According to rev-vdW-DF2//r2SCAN+rVV10, the reaction Hf* + F* + C2H6(g) → Hf(C2H5)* + HF(g) at a top Hf atom (originally bonded to 6 F; already out on the surface, 6.3 Å from its lattice site) on fluorine-terminated m-HfO2(-111) with a F surface density of 18.3 nm⁻² (in a rebuilt form of the surface, 1.31 nm² cell) (remark: not checked against measurements; the surface has many rebuilt forms, and lower ones may exist; the surface is metastable, as it has a lower form) has a reaction energy of the ligand's uptake of 2.33 eV.
At the HSE06-D3(BJ)//r2SCAN+rVV10 level, the reaction Al(NMe3)* + NMe3(g) → Al(NMe3)2* at a top Al atom (originally bonded to 3 F and 3 O) on F-terminated α-Al2O3(0001) (10.2 F/nm²) (in a rebuilt form of the surface, 1.37 nm² cell) (remark: not checked against measurements; a state may be metastable; the surface has many rebuilt forms, and lower ones may exist) shows a reaction energy of the ligand's uptake of -0.33 eV.
At the RPBE//r2SCAN+rVV10 level, the reaction Zr(CH3COO)* + F* + CH3COOH(g) → Zr(CH3COO)2* + HF(g) at a top Zr atom (originally bonded to 6 F) on ZrF4(100) in the β phase (1.54 nm² cell) (remark: not checked against measurements) shows a reaction energy of the ligand's uptake of 0.52 eV.
According to r2SCAN+rVV10, the reaction Al(OH)* + F* + H2O(g) → Al(OH)2* + HF(g) at the added Al atom (originally bonded to 5 F) on α-AlF3(01-12) with a single AlF3 ad-unit (1.92 nm² cell) (remark: not checked against measurements) has a reaction energy of the ligand's uptake of 0.12 eV.
According to HSE06-D3(BJ)//r2SCAN+rVV10, the reaction Ga(C2H5)* + F* + Zn(C2H5)2(g) → Ga(C2H5)2* + ZnF(C2H5)(g) at a top Ga atom (originally bonded to 5 F) on non-crystalline GaF3 (1.39 nm² cell) (remark: not checked against measurements; a state may be metastable; one site of one small amorphous model) has a reaction energy of the ligand's uptake of 0.59 eV.